Formula & Case & Theory & Remark & O 1s binding energy relative to the average for oxygen in the defect-free film [eV] \\
\hline
amorphous In-Ga-Zn oxide (In:Ga:Zn = 2:1:2) & O atom (of a hydroxyl; neighbours Zn at 2.00 Å (which has 4 O), Zn at 2.05 Å (4 O), Zn at 2.06 Å (4 O); H at 0.980 Å; 0.98 Å from the defect) at interstitial H (charge -1; as a hydroxyl; nearest metals Zn at 2.3 Å, Zn at 2.4 Å, In at 2.4 Å, Zn at 2.5 Å and Ga at 3.3 Å) & LAK ΔSCF on r2SCAN geometries & a learned potential made the glass; it may ionize in a larger cell; metals trap two of the electrons, and in HSE06 such forms are almost never as stable as charge +1; without the cell's charged background, about 0.2 eV higher per unit of positive charge & 1.63 \\